Q: What does HSE06 hybrid DFT give for a (100) slab of TaB<sub>2</sub> (#141) (6.4 Å film) (remark: doubtful: it includes the strain energy of another functional's geometry)?
A: The surface energy is 2.6 J/m².

Task: estimate the DFT-LDA result for a (11-20) slab of Ba<sub>2</sub>AgSi (#160) (9.1 Å film) (remark: doubtful: it includes the strain energy of another functional's geometry).
Answer: surface energy 0.7 J/m²

Task: estimate the HSE06 hybrid DFT result for Ca<sub>2</sub>GaAl<sub>2</sub> (#12).
Answer: density of states within about 0.4 eV of the Fermi level 0.340 states/eV per atom

Task: estimate the r2SCAN meta-GGA result for O on the N site (next to 3 Nb and 3 Ta) in TaNb<sub>2</sub>CN<sub>2</sub> (#187) (1 in 16).
Answer: lattice constant a 3.005 Å, lattice constant c 16.62 Å, mean distance from the doped site to its 6 nearest neighbours 2.264 Å and change in volume per atom 0.198 %

Q: What does DFT (PBEsol) give for Ti<sub>3</sub>NbPt<sub>12</sub> (#123)?
A: The density of states within about 0.4 eV of the Fermi level is 0.987 states/eV per atom.

Task: estimate the HISS result for Sc<sub>2</sub>Rh<sub>4</sub>ZnGe (#12) (remark: doubtful: the average over energy may be far from the value at the Fermi level itself, and can even change the other way).
Answer: density of states within about 0.4 eV of the Fermi level 0.141 states/eV per atom

Task: estimate the BEEF-vdW result for a thin (11-20)-oriented layer of PtFeO<sub>2</sub> (about 8 Å thick (on the ordered crystal's own axes), with Co for the outermost Fe).
Answer: work function 5.0 eV

Task: estimate the DFT-LDA result for a neutral Ca vacancy in CaH2O2 (P-3m1) (45-atom cell).
Answer: net spin moment of the cell 2 μB and largest spin moment on one atom 0.172 μB

Task: estimate the DFT (PBEsol) result for the (100) surface of V7Rh (I4/mmm) (10.4 Å film).
Answer: surface energy 2.9 J/m²

Q: What does r2SCAN meta-GGA give for a neutral O interstitial in MgMnAu<sub>14</sub> (#123) (32-atom cell)?
A: The density of states within about 0.4 eV of the Fermi level is 0.285 states/eV per atom and the spin polarisation near the Fermi level is -7.03 %.

Task: estimate the r2SCAN meta-GGA result for a (0001) slab of heazlewoodite (Ni<sub>3</sub>S<sub>2</sub>) (9.3 Å film).
Answer: mean distance to the nearest neighbour 2.209 Å, distance between the film's outermost nuclei 8.299 Å and shortest distance between two atoms 2.171 Å

Task: estimate the vdW-DF-C09 result for Pb on the In site (site 3 of 3) in ScIn<sub>3</sub>Al<sub>4</sub>N<sub>8</sub> (#156) (1 in 9).
Answer: calculated widest gap near the Fermi level 0.760 eV and calculated gap between filled and empty levels 0.000 eV

Q: What does r2SCAN meta-GGA give for a (010) slab of HfNiGe (#62) (9.6 Å film)?
A: The surface energy is 2.3 J/m².

Q: What does DFT (PBEsol) give for Sc substituting for Mn in MnAl (P4/mmm) (1 in 16)?
A: The lattice constant a is 2.744 Å, the lattice constant c is 3.475 Å, the mean distance from the doped site to its 12 nearest neighbours is 2.735 Å and the change in volume per atom is 2.691 %.

Task: estimate the r2SCAN meta-GGA result for a (11-20) slab of CoAgCu<sub>5</sub> (#160) (3.9 Å film).
Answer: work function 4.4 eV

Task: estimate the DFT (PBEsol) result for La<sub>3</sub>IrPd<sub>2</sub>Sn<sub>3</sub> (#189).
Answer: energy of formation -0.9 eV per atom

Task: estimate the HSE06+D3 result for a freestanding sheet of HfZrS<sub>2</sub>Se<sub>2</sub> (#11) (2 layers) (remark: doubtful: the k-points may have missed a band edge, or a crossing of bands).
Answer: electron affinity 5.0 eV

Q: What does DFT (PBEsol) give for the neutral C self-interstitial in Ta<sub>4</sub>WC<sub>2</sub>N<sub>3</sub> (#156) (40-atom cell) (remark: doubtful: the average over energy may be far from the value at the Fermi level itself, and can even change the other way)?
A: The density of states within about 0.4 eV of the Fermi level is 0.247 states/eV per atom.

Task: estimate the DFT (PBEsol) result for the (110) surface of MgNbCo2 (Fm-3m) (4.2 Å film).
Answer: density of states within about 0.2 eV of the Fermi level 0.943 states/eV per atom and largest spin moment on one atom 0.000 μB

Task: estimate the r2SCAN meta-GGA result for Na on the Sb site in enargite-type Cu<sub>3</sub>SbS<sub>4</sub> (1 in 4).
Answer: lattice constant a 7.558 Å, lattice constant b 6.526 Å, lattice constant c 6.262 Å, mean distance from the doped site to its 4 nearest neighbours 2.705 Å and change in volume per atom -0.232 %

Q: What does TASK give for Ge on the B site in Ga<sub>2</sub>AlBN<sub>4</sub> (#111) (1 in 4)?
A: The calculated widest gap near the Fermi level is 3.496 eV and the calculated gap between filled and empty levels is 0.000 eV.

Q: What does vdW-DF-C09 give for a (100) slab of CrRh (#65) (11.4 Å film) (remark: doubtful: it includes the strain energy of another functional's geometry)?
A: The surface energy is 3.5 J/m².

Task: estimate the r2SCAN+D3(BJ) result for SrSiS<sub>3</sub> (#221).
Answer: density of states within about 0.4 eV of the Fermi level 0.366 states/eV per atom

Task: estimate the DFT (PBEsol) result for a (11-20) slab of Sr<sub>2</sub>AsCl (#166) (11.1 Å film).
Answer: electron affinity 2.8 eV

Q: What does r2SCAN meta-GGA give for a (100) slab of CdIn<sub>2</sub>GeAs<sub>4</sub> (#121) (9.0 Å film)?
A: The electron affinity is 4.5 eV.

Q: What does HSE06 hybrid DFT give for Si on the Ga site in Zr<sub>3</sub>Ru<sub>4</sub>Ga (#166) (1 in 4)?
A: The substitution energy is -0.4 eV.

Q: What does mBEEF give for a neutral C vacancy (2-fold site) in PbC<sub>4</sub>O<sub>4</sub> (#141) (36-atom cell)?
A: The net spin moment of the cell is 2 μB and the largest spin moment on one atom is 0.832 μB.

Q: What does PET-MAD-S 1.6 (machine-learned potential) give for weissbergite (TlSbS<sub>2</sub>)?
A: The energy of formation is -0.5 eV per atom.

Q: What does r2SCAN meta-GGA give for a neutral Ti vacancy (site 2 of 2) in Ti<sub>4</sub>GeC<sub>2</sub>P (#187) (32-atom cell)?
A: The density of states within about 0.4 eV of the Fermi level is 0.418 states/eV per atom.

Task: estimate the HSE06 hybrid DFT result for neutral I on the Mg site (site 1 of 2) in Mg<sub>2</sub>AgO<sub>6</sub>I (#146) (40-atom cell, from the pure elements) (remark: doubtful: it includes the strain energy of another functional's geometry).
Answer: defect formation energy 8.8 eV

Q: What does DFT-LDA give for delta-HfN?
A: The density of states within about 0.4 eV of the Fermi level is 0.310 states/eV per atom.

Task: estimate the DFT (PBEsol) result for Ag<sub>2</sub>SiTe<sub>3</sub> (#36).
Answer: transverse speed of sound in a polycrystal 1.625 km/s and elastic Debye temperature 176.4 K